Computed values

Within RPBE + Boltzmann transport with electron-phonon scattering, cubic NZr (remark: the same calculation in r2SCAN missed its lab check; the phonons aren't converged) is found to have a phonon-limited electrical resistivity at 295 K of 13.9 μΩ·cm and a λ_mfp at 295 K, from ρλ/ρe-ph of 4.87 nm. Al₂La₅Ru₃ in I2₁3, #199 (r2SCAN structure) was studied in PBEsol + Boltzmann transport with a constant mean free path (remark: the same calculation in r2SCAN missed its lab check), where its effective carrier density derived from the magnitude of the averaged Hall coefficient at 295 K equals 1.51 ×10²² cm⁻³ and its ratio of Hall mobility to mean free path (in nm) at 295 K equals 1.25 cm² V⁻¹ s⁻¹. Within LAK + Landauer transport, S substituting for Sc at the Σ3 (112)[1-10] symmetric tilt grain boundary in L12 Al3Sc (1.22 solute atoms per nm²) (remark: the same calculation in r2SCAN missed its lab check on pure metals' clean boundaries; may not be converged) is found to have a ΔRA relative to the clean boundary of 0.21 fΩ m², a resistance-area product of 1.99 fΩ m², a mean probability of electron backscattering at the interface of 52.7 % and a specific Landauer conductance (per unit area) of 0.2654 ×10¹⁵ S/m². Within rev-vdW-DF2//r²SCAN+rVV10, the reaction BuSH → SBu* + H* (by S-H scission, opening one of the surface's Si-O bonds; BuSH = butanethiol) on α-cristobalite SiO2(101) with 4.9 Cl per nm² (1.63 nm² cell) (remark: not checked against measurements) is found to have a ΔE, separated reactants → adsorbed products of 0.99 eV. Within HSE06 ΔSCF, an Al atom (bonded to 5 O at 1.78 to 1.97 Å; 1.7 Å from the defect's centre; 3.0 Å into the amorphous Al2O3 from the interface) at an O vacancy (charge +2; 3.1 Å into the amorphous Al2O3 from the interface) in a stack of amorphous ZrO2 on amorphous Al2O3 (remark: atoms' shifts narrowly missed their lab check; one small model of the interface; includes a wider rearrangement of the stack; atoms move off their sites; the defect has rebonded away from its first site; the frozen core made Al's shifts 12% off in test molecules) is found to have an Al 2p binding energy shift relative to the average inside the defect-free amorphous Al₂O₃ of 1.00 eV. Within PBEsol on r²SCAN+rVV10 geometries, H in place of O at the 180° domain wall on (100) in polar orthorhombic (Pca21) HfO2 (with the tetragonal pattern reversed and the polar layers in register, charge +1, defect at (0.25, 0.75, 0.25) of the non-polar parent's cell, 3-fold O site, one defect per 51 Å² of wall) (remark: not checked against measurements; the wall slides freely from some places; uncorrected for its images' field, which can attract the wall) is found to have a binding energy between defect and domain wall, Eb > 0 for attraction of 0.391 eV. the SiH₂(NH₂)–NHSiH₃ + HF reaction in water (Si–N cleavage, cluster model of H-rich nitride or polysilazane) (3 further explicit waters, etchant at 1 mol/L, associative path) was studied in ωB97M-V/C-PCM//B3LYP-D4 (remark: this method missed its lab check; the change with temperature is unreliable; probably overstates the barrier, as another protonated group would leave first; ωB97M-V's Si-N barriers are far below those from measured etch rates), where its lg(k/s⁻¹) per bond from Eyring theory at 80 °C and c(etchant) = 1 mol/L equals 3.3. Within DFT-LDA, polar orthorhombic HfO₂ (space group 29) with a cation-site Ce fraction of 6.25% (stress-free, one quasi-random Hf30Ce2O64 cell, uniform polarization reversal through the tetragonal structure) (remark: the same calculation in r2SCAN+rVV10 missed its lab check; real films switch at far lower fields) is found to have an Ec,int from the path's maximum slope, forward direction of 16.3 MV/cm and an intrinsic Ec from the steepest slope of the path (backward) of 15.7 MV/cm. the Al vacancy on the Al/Cu-terminated (201̄) surface of C2/m CuAl (top atoms shifted to the lowest form found in the cut's own cell, cell with β = 125°) was studied in r2SCAN meta-GGA (remark: not checked against measurements; its lowest form is Cu vacancy plus Cu on Al's site; this form of the face wouldn't be stable in equilibrium), where its hTST prefactor for jumps across [01̄0] equals 160 THz and its magnitude of the imaginary phonon frequency at the diffusion saddle point, across [01̄0] equals 1.6 THz. Within ωB97X-D3(BJ), the transition state for conversion of RhCl₃ and HCOOH into Rh(HCOO)Cl₂ and HCl by homogeneous vapor-phase protonolysis (triplet path) is found to have an absolute frequency of the imaginary mode of 198 cm⁻¹, a net charge of the first reactant fragment from Hirshfeld population analysis of 0.13 e and a Nα − Nβ on the first reactant fragment of 1.91. Within rev-vdW-DF2, adsorbed CH₃ on the N/Ti-terminated (100) surface of TiN (1.07 nm² cell) (remark: not checked against measurements) is found to have an average adsorption energy per adsorbate at a coverage of 9.3 nm⁻² (negative if bound) of -1.44 eV and an average adsorption energy per adsorbate at a coverage of 10.2 nm⁻² (negative if bound) of -1.28 eV. Within harmonic transition-state theory on r²SCAN+rVV10//rev-vdW-DF2, cyclo[CH(SiCl₃)CHCHCHCH]* → cyclo[CH(SiCl₂)CHCHCHCH]* + Cl* on the Sc/Si-terminated ScSi(010) surface (axes c < a < b) (remark: the same calculation in rev-vdW-DF2 missed its lab check on barriers) is found to have a log10(kf/s⁻¹) at 200 °C of 9.5, a log10(kf/s⁻¹) at 300 °C of 10.0, a log10(kf/s⁻¹) at 400 °C of 10.3 and a log10 of the fraction of gas-phase collisions with the surface that lead to reaction at 300 °C of 0.0.